Calculations on ZnCr4TeS7 (R3m) with r2SCAN yield a formation energy of -0.9 eV/atom. Calculations on NbGaSi (Fdd2) with r2SCAN+rVV10 yield a formation energy of -0.4 eV/atom. Calculations on BiScSnO6 (Pnc2) with r2SCAN+rVV10 yield a formation energy of -2.1 eV/atom. Calculations on LaGa6 (I4/mmm) with r2SCAN yield a formation energy of -0.3 eV/atom. With r2SCAN, we obtain for Pu2C3-type dilanthanum tricarbide a formation energy of -0.3 eV/atom. With r2SCAN+rVV10, we obtain for CsNaCdTe2 (Cccm) a formation energy of -1.0 eV/atom. Calculations on SrMg5Zn12N12 (P-31m) with r2SCANh yield a formation energy of -0.3 eV/atom. With r2SCAN, we obtain for MgZnBe2Te4 (I-4) a formation energy of -0.6 eV/atom. With r2SCAN+rVV10, we obtain for Cs2LiScCl6 (Fm-3m) a formation energy of -2.5 eV/atom. With r2SCAN, we obtain for WNi6Sb (P2_1/m) a formation energy of -0.1 eV/atom. With r2SCAN+rVV10, we obtain for CuAu-ordered InGaP2 a formation energy of -0.4 eV/atom. Calculations on Bi3TeS2 (P-3m1) with r2SCAN+rVV10 yield a formation energy of -0.3 eV/atom. Calculations on RhIrIn6 (Cmmm) with r2SCAN yield a formation energy of -0.3 eV/atom. With r2SCAN, we obtain for Al4W3N8 (P6_3/mmc) a formation energy of -0.8 eV/atom. With r2SCAN+rVV10, we obtain for K2Ba2MgHf2O5F6 (P4/nmm) a formation energy of -3.7 eV/atom. Calculations on Ta5C4 (I4/mmm) with r2SCAN yield a formation energy of -0.6 eV/atom. With r2SCAN, we obtain for TiSn7O16 (Immm) a formation energy of -2.0 eV/atom. With r2SCAN+U, we obtain for CaCu6HgW8O32 (C2) a formation energy of -1.8 eV/atom. Calculations on La2SnO (I-42d) with r2SCAN yield a formation energy of -1.9 eV/atom. With r2SCAN+rVV10, we obtain for Mg3HgSe4 (P-43m) a formation energy of -1.1 eV/atom. Calculations on BaIn3Ta4O12 (R-3m) with r2SCAN yield a formation energy of -2.7 eV/atom. With r2SCAN, we obtain for MgB2O4 (magnesium metaborate) (P2_1) a formation energy of -2.7 eV/atom. Calculations on CaHf2N2 (C2/m) with r2SCAN yield a formation energy of -1.3 eV/atom. Calculations on Ge3SbN3S3 (P6_3) with r2SCAN+rVV10 yield a formation energy of -0.2 eV/atom.